Calculated properties

## BiInTe (Pnma, no. 62), (010) slab, 4.4 Å thick film
GGA-PBEsol results
vacuum work function: 4.9 eV

## SrSb2 (P2_1/m, no. 11), (010) slab, 10.8 Å thick film
r²SCAN results
vacuum work function: 3.9 eV

## Ag2Au5Pd2, (001)-oriented slab, ~8 Å thick, indexed on the ordered crystal's axes, outermost Au replaced by Hg
HSE results
vacuum work function: 4.3 eV

## BaAg2 (P6/mmm), (11-20) surface, 7.2 Å film
HSE12 results
vacuum work function: 2.9 eV

## MgPtCuIn (F-43m), (110) surface, 6.7 Å film
GGA-PBEsol results
vacuum work function: 4.3 eV

## TaRu2In (P4/mmm), (110) surface, 4.5 Å film
r²SCAN+rVV10 results
vacuum work function: 4.7 eV

## SnAuPdSb (P3m1, no. 156), (11-20) slab, 6.3 Å thick film
N12 results
vacuum work function: 4.1 eV

## PdLa2Ca, (100)-oriented slab, ~11 Å thick, indexed on the ordered crystal's axes, outermost Ca replaced by Sr
GGA-PBEsol results
vacuum work function: 2.7 eV

## Rh5Si3 (Pbam, no. 55), (010) slab, 15.2 Å thick film
r²SCAN results
vacuum work function: 4.3 eV

## Ag4Pd5Mg (P4/mmm, no. 123), (101) slab, 12.3 Å thick film
HISS results
remark: doubtful
vacuum work function: 4.4 eV

## NiMnSe2 (P-3m1, no. 164), (10-10) slab, 9.4 Å thick film
PBEsol+SOC results
remark: doubtful
vacuum work function: 5.2 eV

## Co5Ir4 (I4/mmm, no. 139), (110) slab, 11.0 Å thick film
HISS results
remark: doubtful: the run may have ended in a false, metastable or unconverged electronic or spin state
vacuum work function: 4.5 eV

## L10 CdPd, (110) slab, 8.5 Å thick film
mBEEF results
vacuum work function: 4.2 eV

## Ga2NiRuLa (P4/nmm, no. 129), (100) slab, 8.7 Å thick film
MS-PBEl results
vacuum work function: 3.7 eV

## Ni2Al2Se5 (P-3m1), sheet, 1 layer
SCAN+rVV10 results
remark: not the ground state; doubtful
vacuum work function: 3.9 eV

## Ag2Pt (P2/m, no. 10), (001) slab, 12.3 Å thick film
MS-B86bl results
remark: doubtful
vacuum work function: 4.4 eV

## Ga3AgBa (I4mm, no. 107), (100) slab, 6.7 Å thick film
LDA results
vacuum work function: 3.2 eV

## arsenopyrite-type RhSb2, (001) slab, 9.0 Å thick film
GGA-PBEsol results
vacuum work function: 4.6 eV

## RuMnCrAs (F-43m, no. 216), (110) slab, 8.3 Å thick film
GGA-PBEsol results
remark: doubtful
vacuum work function: 4.5 eV

## Ta4CS5 (C2/m, no. 12), (100) slab, 7.3 Å thick film
r²SCAN results
remark: doubtful
vacuum work function: 4.2 eV

## Hf4MoPd3 (P4/mmm), (110) surface, 4.6 Å film
HSE results
vacuum work function: 3.9 eV

## VMoC (P3m1), (11-20) surface, 4.4 Å film
HSEsol results
vacuum work function: 3.9 eV

## CrCo3, (0001) film, about 8 Å thick, with Ni for the outermost Co
r²SCAN results
remark: doubtful: the cells may be in different spin or electronic states, so their differences needn't come from the stated change
vacuum work function: 4.6 eV

## Ca2PtP, (010) film, about 9 Å thick (on the ordered crystal's own axes), with Sr for the outermost Ca
HSE results
remark: doubtful: this k-mesh is coarse for a metal
vacuum work function: 2.7 eV